DFT results

At the r2SCAN+rVV10 level, a surface Mo atom (bonded to 10 Mo, and to 2 C and Co of the adsorbate; 0.2 Å below the adsorbate-free surface's top heavy atom) beside intact adsorbed Co(CO)3(NO) on clean Mo(110) surface (adsorbate coverage of 0.89 per nm²) shows a length of the shortest molybdenum–molybdenum bond of 2.59 Å, a largest bond length d(Mo–Mo) of 3.19 Å, a shortest Mo(surface)–C(adsorbate) bond length of 2.19 Å, a Mo-C bond length to adsorbate (max) of 2.20 Å and a length of the Mo-Co bond to the adsorbed species of 2.56 Å.